Crystal & Symmetry & Method & Incompressibility [GPa] & measured \\
\hline
ScTiFe$_{2}$ & Cmcm, #63 & GGA-PBEsol & 160 & - \\
Mo$_{3}$Mn & P4/nmm, #129 & r²SCAN & 200 & - \\
Fe6SnSb & P-6m2 & r²SCAN & 117 & - \\
Zr$_{3}$Co$_{3}$GaSi$_{2}$ & P$\bar{6}$2m, #189 & r²SCAN & 151 & - \\
CaTc(BO3)2 & R-3 & r²SCAN & 134 & - \\
AlOsO4 & P-1 & r²SCAN & 246 & - \\
Sn$_{2}$Sb & R$\bar{3}$m, #166 & r2SCAN+rVV10 & 40 & - \\
Fr$_{3}$KPt$_{2}$BiSb$_{3}$ & Pm, #6 & r2SCAN+rVV10 & 17 & - \\
Mn2CuGa & I4/mmm & r²SCAN & 102 & - \\
Zr$_{2}$Fe$_{2}$Sn & P4/mbm, #127 & GGA-PBEsol & 131 & - \\
FeSiB & C2/m, #12 & r²SCAN & 213 & - \\
Fe$_{2}$SiO$_{4}$ & C2/m, #12 & r²SCAN & 167 & Fe2SiO4 (ringwoodite (spinel), Fd-3m): bulk modulus 207 GPa (anhydrous, from compression, K' fixed at 4.8) \\
YMo3O6 & C2/m & r²SCAN & 163 & - \\
Na$_{6}$Cd$_{2}$O$_{2}$(O$_{2}$)$_{3}$ & R3m, #160 & r²SCAN & 65 & - \\
ThIr$_{3}$B$_{2}$ & P6/mmm, #191 & r²SCAN & 269 & - \\
GeI2 & Fd-3m & r²SCAN & 16 & - \\